formula, symmetry, method, result
monoclinic C₈H₁₂N₆O₆, "P2₁/c, no. 14", r2SCAN+rVV10, m_e* (DOS) 8.7 m0; effective density of states in the conduction band at room temperature 6.5e+20 per cm³; energy separation to the next conduction band 0.00 eV; effective mass of a hole (m*_h) 5.1 m0; DOS effective mass m*_DOS (holes) 7.7 m0; N_v at room temperature 5.4e+20 per cm³
monoclinic BaCF, "C2/m, no. 12", r2SCAN shifted to the HSE06 gap, "E_onset (direct absorption, α = 1/μm) 5.31 eV; calculated absorption onset energy minus bandgap 0.72 eV; E_onset (direct absorption, α = 10/μm) 5.54 eV; absorption coefficient at 589 nm from direct transitions 0.00 per μm; photovoltaic efficiency limit of a 0.5 μm film from direct optical transitions 0.0 %"
monoclinic CdI₆Mn₂, "C2/m, no. 12", r2SCAN+U+rVV10 shifted to the HSE06 gap, long-wavelength refractive index 2.07; ε_∞ 4.30; index of refraction at 589 nm 2.17; Δn(λ → ∞) 0.045; birefringence at 589 nm 0.060; Abbe number 15
tetragonal ordered Rb₀.₅K₀.₅Br, "P4/mmm, no. 123", r2SCAN+rVV10, m_e* (DOS) 0.38 m0; effective density of states in the conduction band at room temperature 6e+18 per cm³; energy separation to the next conduction band 1.11 eV; effective mass of a hole (m*_h) 2.9 m0; DOS effective mass m*_DOS (holes) 5.9 m0; N_v at room temperature 3.6e+20 per cm³
Tl3In3CrCl8, C2/m, r2SCAN+U+rVV10, magnetic moment per atom 0.00 μB per atom
BaPaPO2, P4mm, r²SCAN, average Ba Bader charge 1.43 e; average Pa Bader charge 2.63 e; average P Bader charge -1.52 e; average O Bader charge -1.27 e
rhombohedral AuLiO₆Sr₃, "R3̄c, no. 167", r²SCAN, m* of holes parallel to the (001) plane 3.1 m0; c-axis hole effective mass 2.9 m0
orthorhombic Ni₃S₄Tl₂, "Fmmm, no. 69", r²SCAN, ΔH_f -0.48 eV per atom
triclinic C₁₈H₂₆N₄NiO₄, "P1̄, no. 2", r2SCAN+rVV10, m_e* (DOS) 15 m0; effective density of states in the conduction band at room temperature 1.5e+21 per cm³; energy of the next same-spin conduction band above the lowest conduction band 0.31 eV; ΔE from CBM to opposite-spin CBM 0.33 eV; effective mass of a hole (m*_h) 33 m0; DOS effective mass m*_DOS (holes) 8.9 m0
monoclinic HO₅PSi, "C2/c, no. 15", HSE06, "calculated smallest direct band-gap energy E_g,dir 8.00 eV; calculated band-gap energy (incl. SOC) 7.91 eV"
monoclinic LiMoO₂, "C2/m, no. 12", r2SCAN+U shifted to the HSE06 gap, "n(589 nm, E ⊥ ab) 2.18; index of refraction along a at a wavelength of 589 nm 2.53; n_b(589 nm) 2.55"
rhombohedral F₆SrW, "R3̄, no. 148", r2SCAN+U, volume 17.5 Å³/atom
orthorhombic H₂K₂O₅Ru, "P2₁2₁2₁, no. 19", r²SCAN, calculated energy band gap 1.57 eV
Y3Te2S2, C2/m, r2SCAN+rVV10, Y 4d orbital occupancy per atom 2.0; Te 5s orbital occupancy per atom 1.7; occupied Te 5s band center relative to the Fermi level -11.67 eV; Te 5p orbital occupancy per atom 4.5; occupied Te 5p band center relative to the Fermi level -3.16 eV; S 3p orbital occupancy per atom 4.7
monoclinic Au₇Ca₃Ga₄, "C2/m, no. 12", r²SCAN, minimum gold–gallium bond distance d_min 2.55 Å; minimum calcium–gold bond distance d_min 3.07 Å
Ca2NiCoSi4O12, C2, r2SCAN+U, ΔH_f -2.88 eV per atom